DFT results

SnGe4Si7 [Cm] (-3% biaxial strain in the (010) plane, other dimensions held) was studied in GFN1-xTB (tight binding), where its strain energy equals 26.45 meV atom⁻¹ and its average in-plane stress (σxx + σyy)/2 (tensile > 0) equals -6.366 GPa.
BiSbS3 [C2/m, no. 12] was studied in DFT-PBEsol, where its calculated energy band gap equals 0.0 eV.
Li3NbO4 [I-42m] was studied in MACE-MPA-0+D3(BJ) (machine-learned potential), where its B0 equals 67 GPa.
WRe4Al [F-43m, no. 216] was studied in DFT-r2SCAN, where its E_f equals 0.3 eV per atom.
Within DFT-PBEsol, Mn3FeCoGe3 [P6_322, no. 182] is found to have an electronic DOS in a window of about ±0.4 eV centered on the Fermi energy of 0.910 states/eV per atom, a DOS spin polarization near EF of -47.40 % and a max. atomic spin moment ms of 2.838 μB.
Ag2InSbSe4 [I-4m2, no. 119] ((001)-plane biaxial strain: +1%) was studied in DFT-r2SCAN, where its electronic DOS in a window of about ±0.2 eV centered on the Fermi energy equals 0.237 states/eV per atom, its strain energy equals 1.917 meV atom⁻¹ and its average in-plane stress (σxx + σyy)/2 (tensile > 0) equals 1.284 GPa.
Rb2MoWCl12 [R-3m] (+1.5% biaxial strain in the (0001) plane) was studied in DFT-r2SCAN, where its DOS spin polarization near EF equals 87.96 % and its max. atomic spin moment ms equals 1.248 μB.
Within SevenNet-l3i5+D3(BJ) (machine-learned potential), C20H12F2N4O4 [Cc, no. 9] is found to have a lowest zone-center optical phonon frequency (negative if imaginary) of 26.90 cm-1.